Compound	Symmetry	Functional	Result
Sc2Pt3Cu3	Pmmm	r2SCAN meta-GGA	average QTAIM charge of Sc 1.67 e; average QTAIM charge of Pt -1.05 e; average QTAIM charge of Cu -0.07 e
Ba2InAsSe5	Cmc21	r2SCAN+rVV10	average QTAIM charge of Ba 1.45 e; average QTAIM charge of In 1.11 e; average QTAIM charge of As 0.65 e; average QTAIM charge of Se -0.93 e
VCrFe2	Cmm2	r2SCAN meta-GGA	average QTAIM charge of V 0.45 e; average QTAIM charge of Cr -0.05 e; average QTAIM charge of Fe -0.20 e
Sc5ZrRh6	Cmmm	r2SCAN meta-GGA	average QTAIM charge of Sc 1.58 e; average QTAIM charge of Zr 1.63 e; average QTAIM charge of Rh -1.59 e
C18H13BrN2O2	Pc	r2SCAN+rVV10	average QTAIM charge of C 0.13 e; average QTAIM charge of H 0.14 e; average QTAIM charge of O -1.23 e; average QTAIM charge of N -0.86 e; average QTAIM charge of Br -0.10 e
Ti5Ga2Sb2	Cmce	r2SCAN meta-GGA	average QTAIM charge of Ti 1.19 e; average QTAIM charge of Ga -1.50 e; average QTAIM charge of Sb -1.47 e
YMg5Rh	Cmcm	r2SCAN meta-GGA	average QTAIM charge of Y 1.50 e; average QTAIM charge of Mg 0.55 e; average QTAIM charge of Rh -4.23 e
Cs3KAu2Bi2	Pm	r2SCAN+rVV10	average QTAIM charge of Cs 0.70 e; average QTAIM charge of K 0.76 e; average QTAIM charge of Au -0.71 e; average QTAIM charge of Bi -0.72 e
Rb2Se2	P-62m	r2SCAN+rVV10	average QTAIM charge of Rb 0.79 e; average QTAIM charge of Se -0.79 e
Y8NiSe3S4	R-3m	r2SCAN meta-GGA	average QTAIM charge of Y 1.71 e; average QTAIM charge of Ni -2.35 e; average QTAIM charge of Se -1.57 e; average QTAIM charge of S -1.65 e
FeNiCu	P4/nmm	r2SCAN meta-GGA	average QTAIM charge of Fe 0.18 e; average QTAIM charge of Ni -0.19 e; average QTAIM charge of Cu 0.01 e
La2ScVO6	P21/c	r2SCAN+U	average QTAIM charge of La 2.13 e; average QTAIM charge of Sc 2.05 e; average QTAIM charge of V 1.94 e; average QTAIM charge of O -1.38 e